## Al2NiSc (No. 63), +3.6% uniaxial strain along [100], other dimensions held
LDA results
calculated band gap: 0.00 eV

## B2S2O9 (C2), at 3 GPa
LDA results
calculated band gap: 7.29 eV

## Co3SrO4 (No. 123)
PBEsol results
calculated band gap: 0.00 eV

## TiCaSe3 (No. 221)
TASK results
calculated band gap: 0.00 eV